First-principles data

## Fe₂Rh₃Zn (space group P-3m1, trigonal)
r2SCAN results
mass density: 10.08 g/cc
energy relative to competing phases: -6 meV/atom
crystal binding energy relative to isolated atoms: 4.89 eV per atom
total density of states (TDOS) at EF: 0.12 per eV per atom

## Ir₁₂Zn₇Al₄Si (space group P-3m1, trigonal)
r2SCAN results
mass density: 14.99 g/cc
energy relative to competing phases: 6 meV/atom
crystal binding energy relative to isolated atoms: 5.37 eV per atom
total density of states (TDOS) at EF: 0.22 per eV per atom